Simulation summary

formula; space group; system; functional; remark; result
CuZnS2; P3m1; -; DFT (PBEsol); -; "D(E) averaged from about 0.2 eV below to about 0.2 eV above EF 0.469 states/eV per atom; mean Fermi speed 4.003 10⁵ m/s"
In2La2OY2; I4/mmm, tetragonal; -; optB86b-vdW; -; formation energy -1.27 eV per atom
Al4Cu2NbTa; C2, monoclinic; -; hybrid DFT (HSE06); -; formation energy -0.15 eV per atom
ordered MnGa0.25Al0.75; Pmmm, orthorhombic; magnetic ordering: ferromagnetic; DFT (PBEsol); -; magnetization M 1.15 μB/atom
MgCd3SeTe3; R3m; -; DFT (PBEsol); -; calculated minimum direct energy gap 0.769 eV
HfTiZr4In4; P4/m; -; hybrid DFT (HSE06); -; V/N 22.5 Å³/atom
Co2NiAl2; R3m; -; PET-OMat-S (machine-learned potential); -; lowest zone-center optical phonon frequency (negative if imaginary) 175.9 cm-1
BrRhTe; R3m, rhombohedral; -; PBEsol+DMFT; -; "largest screened d-shell local moment in the paramagnetic phase 0.018 μB; instantaneous d-shell moment (maximum over sites) 1.168 μB"
Cl2O; I41/amd, tetragonal; at a pressure of 0.5 GPa; r2SCAN+D3(BJ); -; calculated minimum direct energy gap 1.420 eV
IrPbRhSc3; P4mm, tetragonal; -; DFT (PBEsol); -; calculated band gap Eg 0.00 eV
TbFe4Au; F-43m; -; PBEsol+DMFT; -; "largest screened d-shell local moment in the paramagnetic phase 1.796 μB; instantaneous d-shell moment (maximum over sites) 2.353 μB; effective mass enhancement 4.278"
FeTeCl7; P1; at 8 GPa; rev-vdW-DF2; doubtful; hole conductivity effective mass (directional harmonic mean) 1.811 mₑ